DFT results

formula, method, remark, result
"MgAl₂Se₄(0001)/RbLaO₂(101̄1) stack, coincidence cell 2", r2SCAN+rVV10, -, ideal work of separation 0.178 J m-2; minimum atom–atom distance between film and substrate 3.32 Å; interface dipole Δ 0.623 eV
PrOI(001)/rhombohedral Al₂O₃(0001) stack, r2SCAN+rVV10, -, ideal work of separation 0.362 J m-2; minimum atom–atom distance between film and substrate 2.89 Å; interface dipole Δ -0.845 eV
Ti₅Al₂C₃(0001)/Lu₂WO₆(101) stack, r2SCAN+rVV10, this method failed a lab check: work of separation, ideal work of separation 3.55 J m-2
"Ni₃C(101̄4)/ZrRu(110) stack, coincidence cell 2", r2SCAN+rVV10, -, ideal work of separation 4.54 J m-2; minimum atom–atom distance between film and substrate 1.98 Å; contact potential difference 1.15 eV